Calculated properties

Al2Rh (space group Fm-3m) | rSCAN | average volume per atom 16.5 Å^3/atom
Pb2AgYS4 (space group P2/m) | MACE-MPA-0 (machine-learned potential) | average volume per atom 24.4 Å^3/atom
YLuNBi (space group P4/nmm) | PBEsol | average volume per atom 22.1 Å^3/atom
Ru2MoTi3 (space group P4/mmm) | r2SCAN | average volume per atom 14.8 Å^3/atom